Calculated properties

Q: What does PBEsol on HSE06 geometries give for the point defect Pd_Ga in zinc blende gallium arsenide (charge -1, spin 1, about C3v symmetry, nucleus: As with 4 Ga at 2.44 to 2.45 Å, 6.25 Å from the atom with the most spin, mean of 3 alike) (remark: the ground state is unsure; sensitive to the k-mesh; rough, as it's sensitive to the k-mesh)?
A: The ⁷⁵As nuclear quadrupole coupling constant is -7.84 MHz.